compound	symmetry	system	functional	result
ordered Hg0.5Cd0.5S	P63mc, hexagonal	-	GGA-PBEsol	unit cell dimension a 4.148 Å; unit-cell edge length c 13.51 Å
Zr3HfSe8	-	sheet	r²SCAN	unit cell dimension a 3.799 Å; b 10.64 Å; thickness between the outermost atoms 6.064 Å
ordered HfSSe0.5Te0.5	P3m1, trigonal	Sc substituting for Hf (3-fold site), 25% Sc doping	r2SCAN+D3(BJ)	unit cell dimension a 3.708 Å; unit-cell edge length c 12.60 Å; average distance from the dopant site to its 3 nearest neighbors 2.463 Å; change in cell volume per atom -0.314 %
ordered Cd0.5Zn0.5S	P3m1, trigonal	Au substituting for Cd (site 1 of 2), 12.5% Au doping	GGA-PBEsol	unit cell dimension a 3.910 Å; unit-cell edge length c 13.10 Å; average distance from the dopant site to its 4 nearest neighbors 2.438 Å; change in cell volume per atom -1.066 %
InGaZnO4	R3m	F substituting for O (next to 1 Ga and 3 Zn), 6.25% F	GGA-PBE	unit cell dimension a 3.373 Å; unit-cell edge length c 26.54 Å; average distance from the dopant site to its 4 nearest neighbors 2.214 Å; change in cell volume per atom 2.258 %
ordered In0.2Al0.8P0.6As0.4	R3m, rhombohedral	-	GGA-PBE	unit cell dimension a 4.019 Å; unit-cell edge length c 49.24 Å; theoretical density 3.366 g/cc; nearest-neighbor distance averaged over all atoms 2.418 Å; smallest interatomic separation 2.369 Å
Mg3Cd2ZnSe6	Cm	P substituting for Se (site 5 of 6), 8.33% P	GGA-PBEsol	unit cell dimension a 15.45 Å; b 4.139 Å; unit-cell edge length c 10.10 Å; average distance from the dopant site to its 4 nearest neighbors 2.489 Å; change in cell volume per atom -0.714 %
W2SSe3	P3m1	Te substituting for Se (site 2 of 3), 1 in 12	PBE+D3(BJ)	unit cell dimension a 3.260 Å; unit-cell edge length c 12.72 Å; average distance from the dopant site to its 3 nearest neighbors 2.709 Å; change in cell volume per atom 1.538 %
Zn2MgTe3	P3m1, trigonal	-	r²SCAN	unit cell dimension a 4.395 Å; unit-cell edge length c 10.84 Å
NiZnSn2	P-3m1	Ag substituting for Zn, under -2% of biaxial strain in the (0001) plane, 16.7% Ag	GGA-PBE	unit cell dimension a 4.156 Å; unit-cell edge length c 5.204 Å; average distance from the dopant site to its 8 nearest neighbors 2.810 Å; change in cell volume per atom 1.244 %
BiSbBr6	C2, monoclinic	-	PBE+D3(BJ)	unit cell dimension a 7.066 Å; b 12.24 Å; unit-cell edge length c 6.830 Å; theoretical density 4.842 g/cc; nearest-neighbor distance averaged over all atoms 2.835 Å; β (conventional cell) 109.9 degrees
ordered W0.5Mo0.5O2	Cm, monoclinic	-	PBE+D3(BJ)	unit cell dimension a 10.09 Å; b 2.824 Å; unit-cell edge length c 4.892 Å; theoretical density 8.296 g/cc; nearest-neighbor distance averaged over all atoms 2.035 Å; β (conventional cell) 99.32 degrees